First-principles data

Si32C16O48H32 model of organosilicate glass (SiCOH) in which one bridge in four is CH2, one NH3 molecule, lowest-energy site in one cell, centered 2.22 Å from the nearest atom of the pristine glass, shortest H–H contact 2.28 Å by r2SCAN+rVV10 (remark: not checked against measurements; the glass is a bond-switching model) => solution energy (from the free gas, negative if bound) -0.49 eV, zero-point correction to the solution energy 0.06 eV
cubic TiN in No. 225, Ar bound to the Ti vacancy, Ar adjacent to 6 N and 12 Ti, E_f(vacancy) included, reference states: Ar gas for the solute, pure Ti for the removed atom by r2SCAN+rVV10 on rescaled r2SCAN geometries (remark: not checked against measurements) => solution energy (without zero-point energy) 11.22 eV, solution energy (with zero-point energy from r2SCAN) 11.28 eV